Simulation summary

product complex of the gas-phase ligand exchange GeH4 + Al(N(CH3)2)3 → GeH3N(CH3)2 + AlH(N(CH3)2)2, spin multiplicity 1
functional: ωB97X-D3(BJ)
d(Ge–H) for the bond broken by the reaction: 3.54 Å
germanium-hydrogen bond order from Mayer analysis for the bond that the reaction breaks: 0.00
d(Al–N) for the bond broken by the reaction: 2.03 Å
aluminum-nitrogen bond order from Mayer analysis for the bond that the reaction breaks: 0.52
germanium–nitrogen distance for the bond that the reaction forms: 1.92 Å
Mayer bond order for the germanium–nitrogen bond established in the course of the reaction: 0.79